Computed values

formula; space group; system; theory; remark; highest zone-center phonon frequency [cm-1]
KNa2P; Pmmn; +1.5% biaxial strain parallel to (001), zero out-of-plane strain; PBEsol; without LO-TO splitting; 224